atomic Si adsorbed on Ni/Si-terminated NiSi(111) precovered with 2.6 Si per nm², 1.54 nm² cell; RPBE//rev-vdW-DF2 (remark: the same calculation in rev-vdW-DF2 missed its lab check on clean surfaces); formation energy (against SiH4(g) and H2(g)): 0.37 eV
polar dissociation of an isolated NiF3 molecule to NiF2⁺ and F⁻ by electron impact; B2GP-PLYP-D3(BJ)//ωB97X-D3(BJ) (remark: not checked against measurements; an electronic state is unsure); thermochemical threshold energy at 0 K: 10.57 eV
reaction Ni(tmeda)Cl* + Al(CH3)2Cl2* → Ni(tmeda)(CH3)Cl* + Al(CH3)Cl2* on Al/Ni-terminated NiAl(110), tmeda: tetramethylethylenediamine; optB88-vdW//rev-vdW-DF2 (remark: this method puts whole depositions too far uphill; a bond is so stretched that an adsorbate may be little more than its pieces); reaction energy (each species adsorbed separately): 0.50 eV
amorphous Si3N4 with NH2 and NH surface densities of 4.3 and 4.3 nm⁻², respectively, N atom (bonded to 3 H, and to Si of the surface; donating an H bond to N) of intact adsorbed NH3, coverage 0.86 per nm²; PBEsol ΔSCF on r²SCAN+rVV10 geometries (remark: not checked against measurements; one small patch, and a learned potential made the glass; the surface is metastable, as it has a lower form); core-level N 1s binding-energy shift (relative to N bonded to 3 H in gaseous NH3): -1.00 eV
gas-phase dissociative ionization e⁻ + PMe2(OtBu) → PMe2⁺ + OtBu + 2 e⁻; r²SCAN-D4//ωB97X-D3(BJ) (remark: not checked against measurements); thermochemical threshold energy at 0 K: 11.41 eV
otherwise Cl-saturated Si(001)(2×1), reaction Si2H6(g) → Si2H5* + H* (dissociative adsorption) at the two atoms of one dimer (bare Si and bare Si), 2.36 nm² cell; r²SCAN+rVV10 (remark: this method missed its lab check on barriers); activation barrier (from the adsorbed state): 0.26 eV; transition-state energy (relative to the separated reactants): -0.44 eV; reverse barrier: 2.03 eV
clean Ru(0001), reaction Ru(EtCp)2 → C14H17Ru* + H* (by C-H scission; Ru(EtCp)2 = bis(ethylcyclopentadienyl)ruthenium), 1.01 nm² cell; rev-vdW-DF2//r²SCAN+rVV10 (remark: not checked against measurements); reaction energy (from the separated reactants to the adsorbed products, with the surface annealed): -2.42 eV
gaseous Ni(O2CH)⁻, triplet, anion of: (formato)nickel; B2GP-PLYP-D3(BJ)//ωB97X-D3(BJ) (remark: the singlet is spin-contaminated, so the true gap is probably about twice this; a ground state's spin is unsure); electronic energy of the singlet relative to the triplet: 0.12 eV
BAs in F-43m, in shear on (111) along [-1-12], other stresses relaxed; DFT-PBEsol; true shear stress (at 21% shear strain): 25.6 GPa; true shear stress (at 24.5% shear strain): 27.7 GPa; true shear stress (at 28% shear strain): 27.1 GPa
zinc-blende AlAs in F-43m, Si on As's site; DFT-HSE06; distance from the Si atom to its nearest neighbour, Al (charge 0): 2.42 Å; displacement of the Si atom from the lattice site (charge 0): 0.06 Å
MoF5 + SiH3F abstraction channel of the gas-phase MoF6 + SiH3 reaction; ωB97M-V//ωB97X-D3(BJ) (remark: this method missed its lab check on transition metals' reaction enthalpies); reaction enthalpy at 298 K: -285.7 kJ/mol; Gibbs energy of reaction at 100 °C and 1 bar: -298.5 kJ/mol; Gibbs energy of reaction at 200 °C and 1 bar: -301.4 kJ/mol; Gibbs energy of reaction at 300 °C and 1 bar: -304.2 kJ/mol; Gibbs energy of reaction at 400 °C and 1 bar: -306.9 kJ/mol
bare W(110), adsorbed product of the step HfCl4 → HfCl3* + Cl*, coverage 0.88 per nm²; r²SCAN on r²SCAN+rVV10 geometries (remark: the product may have lower forms); work function with the adsorbate: 4.84 eV
gaseous AlBr2, name: aluminium dibromide; binary-encounter-Bethe (BEB) theory on Hartree-Fock orbitals with an ωB97M-V threshold (remark: not checked against measurements); total electron-impact ionization cross section at 10 eV: 0.254 Å²; total electron-impact ionization cross section at 12 eV: 0.685 Å²; total electron-impact ionization cross section at 15 eV: 2.65 Å²; total electron-impact ionization cross section at 20 eV: 5.68 Å²; total electron-impact ionization cross section at 30 eV: 8.96 Å²; total electron-impact ionization cross section at 50 eV: 10.9 Å²
Mo(110), with half a layer of O in threefold hollows (2×1), Si atom (in SiH3; bonded to 3 H, and to O of the surface) of reacted SiH4 (split into SiH3 (on O) and H (on Mo)), coverage 0.89 per nm²; RPBE ΔSCF on r²SCAN+rVV10 geometries (remark: its lab check passed, but had no case like this; other products may be lower); core-level Si 2p3/2 binding energy (from the Fermi level, calibrated to one measured line): 101.35 eV
polar o-phase (Pca21) HfO2 (111) film with 5 layers of metal ions and vacuum on both sides, polar axis c, at -3% biaxial strain, bare, faces named by its polarization as cut; PBEsol on r²SCAN+rVV10 geometries (remark: not checked against measurements); energy of the equally strained crystal that it was cut from relative to the bulk monoclinic (P21/c) phase without strain: 143.3 meV per cation
gas-phase reaction CH3C(CH2)OH → CH3C(CH2)O + H; a collision-limit estimate on r²SCAN-D4//PBE0-D3(BJ) with Lindemann falloff (remark: not checked against measurements); log10 of an upper bound on the rate constant in s⁻¹ (300 °C, in 100 Pa of N2): -13.1
corundum (aluminum oxide), Cu-for-Al substitution (Cu_Al), in its lowest form at each charge; DFT-HSE06 (remark: not checked against measurements); change in formation energy at a hydrostatic volume change of -1.5% (charge -2, Fermi level at the valence band top): 228 meV; change in formation energy at a hydrostatic volume change of +1.5% (charge -2, Fermi level at the valence band top): -229 meV; change in formation energy at -2% biaxial strain in the (001) plane (charge -2, Fermi level at the valence band top): 409 meV; change in formation energy at +2% biaxial strain in the (001) plane (charge -2, Fermi level at the valence band top): -854 meV; change in formation energy at -1% strain under uniaxial stress along [100] in the most favourable orientation (charge -2, Fermi level at the valence band top): 68 meV; change in formation energy at +1% strain under uniaxial stress along [100] in the most favourable orientation (charge -2, Fermi level at the valence band top): -154 meV
rupture of the silicon–carbon bond of the low-k organosilicate model compound Si(OSiH3)3-CH3 by the combined action of HF and H3O⁺ in an aqueous medium, 3 further explicit waters, etchant at 1 mol/L, its parts already together, associative path; PBE0-D3(BJ)/SMD//B3LYP-D4 (remark: this method missed its lab check); Gibbs energy of the reactant complex relative to the separated reactants (25 °C): 31.3 kJ/mol; Gibbs energy of the first transition state relative to the separated reactants (Si-F forms and H transfer, 25 °C): 99.6 kJ/mol; Gibbs energy of the intermediate relative to the separated reactants (adduct, 25 °C): 86.8 kJ/mol; Gibbs energy of the second transition state relative to the separated reactants (Si-C breaks and H transfer, 25 °C): 176.6 kJ/mol; Gibbs energy of the product complex relative to the separated reactants (25 °C): -63.2 kJ/mol
the gas-phase reaction CH3CH2SH + Si(CH3)(OSiH3)3 → CH4 + Si(OSiH3)3(SCH2CH3), second reactant: a molecular model of a methyl; surface modeled: a low-k organosilicate; ωB97M-V//ωB97X-D3(BJ); Eckart tunneling factor at the highest transition state (100 °C): 2.5; Eckart tunneling factor at the highest transition state (200 °C): 1.7; Eckart tunneling factor at the highest transition state (300 °C): 1.4; Eckart tunneling factor at the highest transition state (400 °C): 1.3
melt-quenched amorphous InGaZnO4 (quench rate 3 K/ps), O atom (bonded to 2 In and 2 Ga; 3.28 Å from the defect) at an O vacancy (charge 0; the missing O was bonded to 1 In, 1 Ga and 1 Zn; nearest metals Ga at 1.5 Å, Zn at 1.8 Å, In at 1.8 Å, In at 3.4 Å and Zn at 3.4 Å); HSE06 on r²SCAN geometries (remark: such values missed their lab check; a learned potential made the glass; the sign means little, as η is near 1); quadrupole coupling C_Q of ¹⁷O: -3.90 MHz
the sublimation Al(tmeda)H3(s) → Al(tmeda)H3(g), chain structure, space group P21/c, 4 formula units per primitive cell; rev-vdW-DF2 (remark: this method missed its lab check on differences between like compounds; probably too high, as the crystal has no thermal expansion or disorder); sublimation entropy at 298 K and 1 bar: 223 J/(mol K)
fourth transition state in the aqueous cleavage of the Si-N bond of Si(NH2)2F-NHSiH3 (a cluster model of silicon nitride) by two HF, 3 further explicit waters, etchant at 1 mol/L, its parts already together, associative path; at this point: 2 H transfers; ωB97M-V/SMD//B3LYP-D4; Si-N Wiberg bond order (bond to the leaving group): 0.46; intrinsic atomic orbital charge on the central Si: 1.89 e; intrinsic atomic orbital charge on the leaving N: -0.96 e
amorphous InGaZnO_x (In/Ga/Zn molar ratio 3/1/1), O atom (neighbours Zn at 1.85 Å (which has 4 O), Zn at 1.93 Å (4 O), In at 2.12 Å (6 O); 2.59 Å from the defect) at interstitial H (charge 0; as H on metal; nearest metals Zn at 1.7 Å, In at 1.9 Å, In at 3.4 Å, In at 3.5 Å and Zn at 3.6 Å); LAK on r²SCAN geometries (remark: a learned potential made the glass; the structure isn't a minimum in HSE06; this form is never the stable one in HSE06); isotropic ¹⁷O hyperfine coupling: -34.5 MHz; principal ¹⁷O hyperfine value (smallest in size): -13.7 MHz; principal ¹⁷O hyperfine value (middle in size): -13.8 MHz; principal ¹⁷O hyperfine value (largest in size): -76.1 MHz
an isolated pair of neutral Cd and Ir atoms, lowest electronic state found, relative to the separate atoms; scalar-relativistic r²SCAN (remark: not checked against measurements); interaction energy (0.9 Å apart): 449.7 eV; interaction energy (1 Å apart): 281.7 eV